ring-C6 adsorbed on Si-terminated C54-TiSi2(111), ring-C6: a ring of bare carbon atoms by optB88-vdW//rev-vdW-DF2 (remark: the same calculation in rev-vdW-DF2 missed its lab check; the surface itself rearranges) -> ΔE<sub>form</sub> (ref. CH<sub>4</sub>(g) and H<sub>2</sub>(g)) 10.64 eV
orthorhombic Ba<sub>3</sub>Hg<sub>10</sub>In [Immm], relaxed using the r2SCAN functional, a the shortest axis and c the longest by PBEsol + Boltzmann transport with a constant mean free path (remark: the same calculation in r2SCAN missed its lab check; a component's sign depends on the scattering that is assumed) -> ordinary R<sub>H</sub> at 295 K (H ∥ a, low-field limit, negative if electron-like) 0.847 ×10⁻¹⁰ m³/C, low-field Hall coefficient R<sub>0</sub> for H ∥ b at T = 295 K 1.69 ×10⁻¹⁰ m³/C, normal Hall coefficient at 295 K in a weak magnetic field parallel to c (negative for n-type conduction) -2.60 ×10⁻¹⁰ m³/C, directionally averaged low-field Hall coefficient R<sub>0</sub> at T = 295 K -0.023 ×10⁻¹⁰ m³/C
bare Mo(110), reaction C7H5O* + H2 → benzaldehyde + H* at a full inhibitor layer of benzaldehyde (bound by benzaldehyde → C7H5O* + ½ H2; 2.0 per nm²), 1.54 nm² cell, gas at 10 Pa by transition-state theory on r2SCAN+rVV10 (remark: this method missed its lab check on layers' densities and losses) -> activation energy from the local Arrhenius slope for gaseous product desorption at 250 °C 4.09 eV, log10 of the prefactor of desorption of the gaseous product in s⁻¹ at 250 °C 19.7, lg(k<sub>des</sub>/s⁻¹) for gaseous product desorption, T = 250 °C -19.7
Rh2Si [Pnma], (100) surface, outer planes as cut: Si/Rh/Rh/Rh at depths of 0.0/0.3/1.1/1.3 Å, axes: 5.5 × 3.9 × 7.4 Å by rev-vdW-DF2 (remark: not checked against measurements) -> γ<sub>surf</sub> 2.6 J/m^2